DFT results

Task: estimate the ωB97X-D3(BJ) result for the gas-phase reaction RuO(NH2)F3 + NH3 → RuO(NH2)2F2 + HF.
Answer: internuclear separation of the reacting Ru–F bond in the first reactant 1.87 Å, MBO(Ru–F) for the reacting bond in the first reactant 0.80, Hirshfeld stockholder charge of the first reactant's ruthenium atom 0.93 e, separation between the H and N atoms of the second reactant's reacting bond 1.01 Å and second-reactant Mayer bond order for the H–N bond that undergoes reaction 1.00

Task: estimate the ωB97X-D3(BJ) result for the gas-phase insertion RuF5 + SiF2 → Ru(SiF3)F4.
Answer: internuclear separation of the reacting Ru–F bond in the first reactant 1.83 Å, MBO(Ru–F) for the reacting bond in the first reactant 0.89 and Hirshfeld stockholder charge of the first reactant's ruthenium atom 1.02 e